Simulation summary

Task: estimate the r2SCAN result for iron(III) tantalate (P21/c) (remark: not the ground state).
Answer: minimum distance from Fe to any other atom 2.021 Å